DFT results

r2SCAN run on hexagonal Sc₂NS (space group P6₃/mmc, no. 194) finished: 300 K resistivity of 8-nm-wide square nanowires from r2SCAN, corrected for spin-orbit interaction where applicable = 27.5 μΩ-cm, Drude relaxation time at 300 K (r2SCAN, with any spin-orbit correction) = 12.3 fs, ρph(77 K) from Ziman's formula (r2SCAN, with any SOC correction) = 1.35 μΩ-cm, Drude plasma frequency from r2SCAN, SOC-corrected where applicable = 3.85 eV, temperature coefficient of resistivity (TCR) due to electron-phonon scattering at 300 K = 0.450 % per K, resistivity anisotropy ρ_max/ρ_min (r2SCAN, with any spin-orbit correction) = 8.44
r2SCAN run on SmNbB4 (space group Cmmm), spin-orbit: if heavy finished: 300 K resistivity of 8-nm-wide square nanowires from r2SCAN, corrected for spin-orbit interaction where applicable = 53.7 μΩ-cm
r2SCAN run on epsilon-Ti2N (space group P42/mnm) finished: 300 K resistivity of 8-nm-wide square nanowires from r2SCAN, corrected for spin-orbit interaction where applicable = 18.5 μΩ-cm, Drude transport lifetime τtr at T = 300 K = 13.7 fs, ρph(77 K) from Ziman's formula (r2SCAN, with any SOC correction) = 1.46 μΩ-cm, intraband plasma energy at the r2SCAN level = 3.95 eV, r2SCAN phonon-limited temperature coefficient of resistivity α at 300 K with any correction for spin-orbit coupling = 0.451 % per K, resistivity anisotropy ρ_max/ρ_min (r2SCAN, with any spin-orbit correction) = 2.90
r2SCAN run on rhombohedral scandium niobium carbide ScNbC₂ (space group R3̄m, no. 166) finished: 300 K resistivity of 8-nm-wide square nanowires from r2SCAN, corrected for spin-orbit interaction where applicable = 59.2 μΩ-cm, Drude relaxation time at 300 K (r2SCAN, with any spin-orbit correction) = 16.3 fs, phonon-limited electrical resistivity at 77 K from the Ziman formula = 2.28 μΩ-cm, Drude plasma frequency from r2SCAN, SOC-corrected where applicable = 3.44 eV, r2SCAN phonon-limited temperature coefficient of resistivity α at 300 K with any correction for spin-orbit coupling = 0.460 % per K, resistivity anisotropy ρ_max/ρ_min (r2SCAN, with any spin-orbit correction) = 1.01
r2SCAN run on Zr4SiC3 (space group P63/mmc) finished: 300 K resistivity of 8-nm-wide square nanowires from r2SCAN, corrected for spin-orbit interaction where applicable = 46.6 μΩ-cm, Drude transport lifetime τtr at T = 300 K = 9.2 fs, ρph(77 K) from Ziman's formula (r2SCAN, with any SOC correction) = 4.16 μΩ-cm, intraband plasma energy at the r2SCAN level = 4.23 eV, r2SCAN phonon-limited temperature coefficient of resistivity α at 300 K with any correction for spin-orbit coupling = 0.402 % per K, resistivity anisotropy ρ_max/ρ_min (r2SCAN, with any spin-orbit correction) = 1.16
r2SCAN run on Ti₂InC MAX phase finished: 300 K resistivity of 8-nm-wide square nanowires from r2SCAN, corrected for spin-orbit interaction where applicable = 18.4 μΩ-cm, Drude relaxation time at 300 K (r2SCAN, with any spin-orbit correction) = 31.4 fs, ρph(77 K) from Ziman's formula (r2SCAN, with any SOC correction) = 1.05 μΩ-cm, Drude plasma frequency from r2SCAN, SOC-corrected where applicable = 3.62 eV, r2SCAN phonon-limited temperature coefficient of resistivity α at 300 K with any correction for spin-orbit coupling = 0.430 % per K, maximum-to-minimum directional resistivity ratio = 4.82
r2SCAN run on tetragonal Cu₅GeP (space group P4/mmm, no. 123) finished: 300 K resistivity of 8-nm-wide square nanowires from r2SCAN, corrected for spin-orbit interaction where applicable = 18.7 μΩ-cm, Drude relaxation time at 300 K (r2SCAN, with any spin-orbit correction) = 13.5 fs, ρph(77 K) from Ziman's formula (r2SCAN, with any SOC correction) = 1.66 μΩ-cm, Drude plasma frequency from r2SCAN, SOC-corrected where applicable = 6.06 eV, r2SCAN phonon-limited temperature coefficient of resistivity α at 300 K with any correction for spin-orbit coupling = 0.362 % per K, maximum-to-minimum directional resistivity ratio = 1.24
r2SCAN run on orthorhombic scandium gallium arsenide Sc₂GaAs (space group Cmcm, no. 63) finished: 300 K resistivity of 8-nm-wide square nanowires from r2SCAN, corrected for spin-orbit interaction where applicable = 42.4 μΩ-cm, Drude relaxation time at 300 K (r2SCAN, with any spin-orbit correction) = 17.3 fs, ρph(77 K) from Ziman's formula (r2SCAN, with any SOC correction) = 4.50 μΩ-cm, Drude plasma frequency from r2SCAN, SOC-corrected where applicable = 2.85 eV, temperature coefficient of resistivity (TCR) due to electron-phonon scattering at 300 K = 0.373 % per K, resistivity anisotropy ρ_max/ρ_min (r2SCAN, with any spin-orbit correction) = 4.49
r2SCAN run on NaCl-type ScC, spin-orbit: if heavy finished: 300 K resistivity of 8-nm-wide square nanowires from r2SCAN, corrected for spin-orbit interaction where applicable = 16.6 μΩ-cm
r2SCAN run on orthorhombic intermetallic MoNi₂Rh (space group Pmm2, no. 25) finished: 300 K resistivity of 8-nm-wide square nanowires from r2SCAN, corrected for spin-orbit interaction where applicable = 38.3 μΩ-cm, Drude relaxation time at 300 K (r2SCAN, with any spin-orbit correction) = 13.7 fs, ρph(77 K) from Ziman's formula (r2SCAN, with any SOC correction) = 4.29 μΩ-cm, Drude plasma frequency from r2SCAN, SOC-corrected where applicable = 3.29 eV, temperature coefficient of resistivity (TCR) due to electron-phonon scattering at 300 K = 0.372 % per K, resistivity anisotropy ρ_max/ρ_min (r2SCAN, with any spin-orbit correction) = 1.50
r2SCAN run on cubic intermetallic LiTiPd₆ (space group Fm3̄m, no. 225), spin-orbit: if heavy finished: 300 K resistivity of 8-nm-wide square nanowires from r2SCAN, corrected for spin-orbit interaction where applicable = 34.0 μΩ-cm
r2SCAN run on Sr2InAl3 (space group Cm) finished: 300 K resistivity of 8-nm-wide square nanowires from r2SCAN, corrected for spin-orbit interaction where applicable = 46.0 μΩ-cm, Drude relaxation time at 300 K (r2SCAN, with any spin-orbit correction) = 24.2 fs, ρph(77 K) from Ziman's formula (r2SCAN, with any SOC correction) = 4.80 μΩ-cm, Drude plasma frequency from r2SCAN, SOC-corrected where applicable = 2.47 eV, r2SCAN phonon-limited temperature coefficient of resistivity α at 300 K with any correction for spin-orbit coupling = 0.370 % per K, maximum-to-minimum directional resistivity ratio = 2.60
r2SCAN run on monoclinic yttrium nitride Y₆N₅ (space group C2/m, no. 12) finished: 300 K resistivity of 8-nm-wide square nanowires from r2SCAN, corrected for spin-orbit interaction where applicable = 58.9 μΩ-cm, Drude relaxation time at 300 K (r2SCAN, with any spin-orbit correction) = 19.8 fs, ρph(77 K) from Ziman's formula (r2SCAN, with any SOC correction) = 1.71 μΩ-cm, Drude plasma frequency from r2SCAN, SOC-corrected where applicable = 2.98 eV, temperature coefficient of resistivity (TCR) due to electron-phonon scattering at 300 K = 0.455 % per K, resistivity anisotropy ρ_max/ρ_min (r2SCAN, with any spin-orbit correction) = 1.36
r2SCAN run on orthorhombic intermetallic TiMoNi₆ (space group Pmm2, no. 25) finished: 300 K resistivity of 8-nm-wide square nanowires from r2SCAN, corrected for spin-orbit interaction where applicable = 33.9 μΩ-cm, Drude transport lifetime τtr at T = 300 K = 15.0 fs, ρph(77 K) from Ziman's formula (r2SCAN, with any SOC correction) = 3.62 μΩ-cm, intraband plasma energy at the r2SCAN level = 3.21 eV, r2SCAN phonon-limited temperature coefficient of resistivity α at 300 K with any correction for spin-orbit coupling = 0.380 % per K, resistivity anisotropy ρ_max/ρ_min (r2SCAN, with any spin-orbit correction) = 2.16
r2SCAN run on orthorhombic calcium zinc silicide Ca₂ZnSi (space group Amm2, no. 38), spin-orbit: if heavy finished: 300 K resistivity of 8-nm-wide square nanowires from r2SCAN, corrected for spin-orbit interaction where applicable = 45.3 μΩ-cm
r2SCAN run on orthorhombic intermetallic Mg₅VRh₆ (space group Cmmm, no. 65) finished: 300 K resistivity of 8-nm-wide square nanowires from r2SCAN, corrected for spin-orbit interaction where applicable = 19.7 μΩ-cm, Drude relaxation time at 300 K (r2SCAN, with any spin-orbit correction) = 19.9 fs, ρph(77 K) from Ziman's formula (r2SCAN, with any SOC correction) = 1.59 μΩ-cm, Drude plasma frequency from r2SCAN, SOC-corrected where applicable = 4.79 eV, r2SCAN phonon-limited temperature coefficient of resistivity α at 300 K with any correction for spin-orbit coupling = 0.366 % per K, maximum-to-minimum directional resistivity ratio = 1.19
r2SCAN run on tetragonal calcium palladium arsenide CaPd₂As₂ (space group I4/mmm, no. 139) finished: 300 K resistivity of 8-nm-wide square nanowires from r2SCAN, corrected for spin-orbit interaction where applicable = 26.8 μΩ-cm, Drude relaxation time at 300 K (r2SCAN, with any spin-orbit correction) = 7.5 fs, ρph(77 K) from Ziman's formula (r2SCAN, with any SOC correction) = 5.53 μΩ-cm, intraband plasma energy at the r2SCAN level = 4.96 eV, r2SCAN phonon-limited temperature coefficient of resistivity α at 300 K with any correction for spin-orbit coupling = 0.346 % per K, resistivity anisotropy ρ_max/ρ_min (r2SCAN, with any spin-orbit correction) = 2.35
r2SCAN run on orthorhombic intermetallic ZrNb₃ (space group Immm, no. 71) finished: 300 K resistivity of 8-nm-wide square nanowires from r2SCAN, corrected for spin-orbit interaction where applicable = 43.2 μΩ-cm, Drude relaxation time at 300 K (r2SCAN, with any spin-orbit correction) = 2.5 fs, ρph(77 K) from Ziman's formula (r2SCAN, with any SOC correction) = 8.51 μΩ-cm, Drude plasma frequency from r2SCAN, SOC-corrected where applicable = 6.65 eV, r2SCAN phonon-limited temperature coefficient of resistivity α at 300 K with any correction for spin-orbit coupling = 0.350 % per K, resistivity anisotropy ρ_max/ρ_min (r2SCAN, with any spin-orbit correction) = 1.33
r2SCAN run on orthorhombic intermetallic Y₄Zn₃Al (space group Pmmm, no. 47) finished: 300 K resistivity of 8-nm-wide square nanowires from r2SCAN, corrected for spin-orbit interaction where applicable = 52.1 μΩ-cm, Drude relaxation time at 300 K (r2SCAN, with any spin-orbit correction) = 8.8 fs, phonon-limited electrical resistivity at 77 K from the Ziman formula = 7.01 μΩ-cm, Drude plasma frequency from r2SCAN, SOC-corrected where applicable = 3.73 eV, r2SCAN phonon-limited temperature coefficient of resistivity α at 300 K with any correction for spin-orbit coupling = 0.354 % per K, resistivity anisotropy ρ_max/ρ_min (r2SCAN, with any spin-orbit correction) = 1.18
r2SCAN run on monoclinic calcium scandium oxide CaSc₄O₆ (space group C2/m, no. 12), spin-orbit: if heavy finished: 300 K resistivity of 8-nm-wide square nanowires from r2SCAN, corrected for spin-orbit interaction where applicable = 49.4 μΩ-cm
r2SCAN run on hexagonal niobium sulfide NbS (space group P6̄m2, no. 187) finished: 300 K resistivity of 8-nm-wide square nanowires from r2SCAN, corrected for spin-orbit interaction where applicable = 18.7 μΩ-cm, Drude relaxation time at 300 K (r2SCAN, with any spin-orbit correction) = 7.1 fs, phonon-limited electrical resistivity at 77 K from the Ziman formula = 2.09 μΩ-cm, Drude plasma frequency from r2SCAN, SOC-corrected where applicable = 6.09 eV, r2SCAN phonon-limited temperature coefficient of resistivity α at 300 K with any correction for spin-orbit coupling = 0.390 % per K, resistivity anisotropy ρ_max/ρ_min (r2SCAN, with any spin-orbit correction) = 1.81
r2SCAN run on MAX-phase V₂GaC finished: 300 K resistivity of 8-nm-wide square nanowires from r2SCAN, corrected for spin-orbit interaction where applicable = 26.8 μΩ-cm, Drude relaxation time at 300 K (r2SCAN, with any spin-orbit correction) = 14.0 fs, ρph(77 K) from Ziman's formula (r2SCAN, with any SOC correction) = 1.72 μΩ-cm, Drude plasma frequency from r2SCAN, SOC-corrected where applicable = 4.00 eV, r2SCAN phonon-limited temperature coefficient of resistivity α at 300 K with any correction for spin-orbit coupling = 0.437 % per K, maximum-to-minimum directional resistivity ratio = 2.46
r2SCAN run on hexagonal intermetallic YNiIn (space group P6̄2m, no. 189) finished: 300 K resistivity of 8-nm-wide square nanowires from r2SCAN, corrected for spin-orbit interaction where applicable = 31.3 μΩ-cm, Drude relaxation time at 300 K (r2SCAN, with any spin-orbit correction) = 7.3 fs, ρph(77 K) from Ziman's formula (r2SCAN, with any SOC correction) = 8.57 μΩ-cm, intraband plasma energy at the r2SCAN level = 3.77 eV, r2SCAN phonon-limited temperature coefficient of resistivity α at 300 K with any correction for spin-orbit coupling = 0.352 % per K, resistivity anisotropy ρ_max/ρ_min (r2SCAN, with any spin-orbit correction) = 2.60
r2SCAN run on rhombohedral intermetallic Mg₃In (space group R3̄m, no. 166) finished: 300 K resistivity of 8-nm-wide square nanowires from r2SCAN, corrected for spin-orbit interaction where applicable = 25.1 μΩ-cm, Drude relaxation time at 300 K (r2SCAN, with any spin-orbit correction) = 12.5 fs, ρph(77 K) from Ziman's formula (r2SCAN, with any SOC correction) = 1.81 μΩ-cm, Drude plasma frequency from r2SCAN, SOC-corrected where applicable = 6.10 eV, r2SCAN phonon-limited temperature coefficient of resistivity α at 300 K with any correction for spin-orbit coupling = 0.359 % per K, maximum-to-minimum directional resistivity ratio = 1.03